DFT results

When the removal of one surface atom as SiCl4(g) on Si(111), with one OH on each top Si atom, after replacing 7.8 OH per nm² by Cl (1.15 nm² cell) is calculated with HSE06//r²SCAN+rVV10 (remark: not checked against measurements; an upper bound), the minimum removal energy over the sites sampled, any ligands coming from the surface is 5.98 eV. When the removal of one surface atom as GeCl2(g) on Ge(100)-(2×1), with one OH and one H on each dimer, and every OH on the same side of the row, after replacing 1.6 OH per nm² by Cl (1.28 nm² cell) is calculated with RPBE//r²SCAN+rVV10 (remark: not checked against measurements; an upper bound), the minimum removal energy over the sites sampled, any ligands coming from the surface is 2.45 eV. We ran rev-vdW-DF2//r²SCAN+rVV10 on the removal of one surface atom as SiCl(g) on 4H-SiC(0001) with a full H monolayer on the surface Si atoms, after 3.1 nm⁻² of the H have been replaced by Cl (surface unit cell of 0.98 nm²) (remark: not checked against measurements; an upper bound; on the hexagonally stacked one of this polytype's two terraces) and found that its minimum removal energy over the sites sampled, any ligands coming from the surface is 9.23 eV.